First-principles data

β-gallium(III) oxide, defect pair of substitutional Mg on the Ga site and substitutional Si on the Ga site, charge +1, spin 1/2, on the Ga site with 4 O at a mean 1.84 Å and the Ga site with 6 O at a mean 2.00 Å, about C1 symmetry, nucleus: O with 2 Ga at 1.92 to 2.09 Å and 1 Mg at 2.14 Å, with the most spin / DD-PBE0 on HSE06 geometries / isotropic part of the ¹⁷O hyperfine tensor -53.2 MHz / axial component of the ¹⁷O hyperfine tensor, (A∥ − A_iso)/2 -131 MHz / nuclear quadrupole coupling constant of ¹⁷O -14.5 MHz / spin-up minus spin-down electron count in the atom's Voronoi cell 0.892 electrons
monoclinic HfO2 [P21/c], vanadium (V, which isn't a vacancy) on Hf's site, charge +2, spin 1/2, about C1 symmetry, nucleus: O with 3 Hf at 2.14 to 2.20 Å and 1 O at 2.44 Å, with the most spin / HSE06 (remark: a lower, rearranged state exists) / isotropic part of the ¹⁷O hyperfine tensor -49.6 MHz / axial component of the ¹⁷O hyperfine tensor, (A∥ − A_iso)/2 -117 MHz / nuclear quadrupole coupling constant of ¹⁷O -12.3 MHz / asymmetry parameter of the electric-field-gradient (EFG) tensor 0.04 / spin-up minus spin-down electron count in the atom's Voronoi cell 0.751 electrons / N_s↑ − N_s↓ in the atom's PAW sphere 0.012 electrons